First-principles data

ωB97M-V//ωB97X-D3(BJ) run on ion-pair production in the gas phase (e + PCl3 → PCl2⁺ + Cl⁻ + e) (remark: not checked against measurements) finished: 0 K thermochemical limit for the reaction = 8.23 eV
ωB97M-V//ωB97X-D3(BJ) run on dissociative electron capture by gaseous HfOBr to give HfO⁻ and atomic bromine (remark: not checked against measurements; includes a large, rough spin-orbit shift) finished: 0 K thermochemical limit for the reaction = 2.90 eV
PBE0-D3(BJ)//ωB97X-D3(BJ) run on dissociative electron capture by gaseous InCl2(NH2) to give InCl(NH2)⁻ and atomic chlorine (remark: not checked against measurements) finished: 0 K thermochemical limit for the reaction = 1.32 eV
CCSD(T)//ωB97X-D3(BJ) run on gas-phase electron-impact dissociative ionization e + BCl2(PH3) → BCl2⁺ + PH3 + 2e (remark: not checked against measurements) finished: 0 K thermochemical limit for the reaction = 8.14 eV
r²SCAN-D4//ωB97X-D3(BJ) run on dissociative electron capture by gaseous MoH2F4 to give MoH2F3⁻ and atomic fluorine (remark: not checked against measurements) finished: 0 K thermochemical limit for the reaction = 1.98 eV
B2GP-PLYP-D3(BJ)//ωB97X-D3(BJ) run on gas-phase dissociative electron attachment e⁻ + ZnMe(CH2Ph) → Zn(CH2Ph) + CH3⁻ (remark: not checked against measurements) finished: 0 K thermochemical limit for the reaction = 3.03 eV
r²SCAN-D4//ωB97X-D3(BJ) run on ion-pair production in the gas phase (e + SnF2(OH)2 → SnF(OH)2⁺ + F⁻ + e) (remark: not checked against measurements) finished: 0 K thermochemical limit for the reaction = 10.10 eV
CCSD(T)//ωB97X-D3(BJ) run on gas-phase dissociative electron attachment e⁻ + SiHMe3 → SiHMe2 + CH3⁻ (remark: not checked against measurements) finished: 0 K thermochemical limit for the reaction = 3.82 eV
B2GP-PLYP-D3(BJ)//ωB97X-D3(BJ) run on the gas-phase ion-pair formation e⁻ + HfO(OH) → Hf(OH)⁺ + O⁻ + e⁻ (remark: not checked against measurements) finished: 0 K thermochemical limit for the reaction = 12.56 eV
PBE0-D3(BJ)//ωB97X-D3(BJ) run on the gas-phase dissociative ionization e⁻ + Zr(MeCp)2(OMe) → Zr(MeCp)(OMe)⁺ + MeCp + 2 e⁻ (remark: not checked against measurements) finished: 0 K thermochemical limit for the reaction = 9.89 eV
CCSD(T)//ωB97X-D3(BJ) run on electron-impact ion-pair formation from gas-phase WF(NH2) yielding WF⁺ and NH2⁻ (remark: not checked against measurements; a ground state's spin is unsure) finished: 0 K thermochemical limit for the reaction = 11.72 eV
CCSD(T)//ωB97X-D3(BJ) run on gas-phase electron-impact dissociative ionization e + COBr2 → CBr2⁺ + O + 2e (remark: not checked against measurements) finished: 0 K thermochemical limit for the reaction = 16.01 eV